Simulation summary

amorphous SiO2 with a surface OH density of 4.1 nm⁻², band of the symmetric C-H stretch of CH2 bonded to two C (mixed with the symmetric C-H stretch of CH3 bonded to O; one mode per cell) at the reacting site after the step O-H* + Si(nPr)(OMe)3 → O-Si(nPr)(OMe)2* + MeOH, 1.5 nm² cell; r²SCAN+rVV10 (remark: not checked against measurements; one small patch, and a learned potential made the glass; the product may have lower forms); IR intensity per cell from the dynamic dipole normal to the surface: 5.9 km/mol
bare Si(001)-2×1, band of the Ge-Si stretch of SiH2 bonded to Ge and Si (mixed with the motion of the slab's own bonds; one mode per cell) at the reacting site after the step Si2H6(g) → Si2H5* + H* (at the two atoms of one dimer (bare Si and bare Ge)), 2.4 nm² cell; rev-vdW-DF2 (remark: not checked against measurements; the product may have lower forms); IR intensity per cell from the dynamic dipole normal to the surface: 0.0 km/mol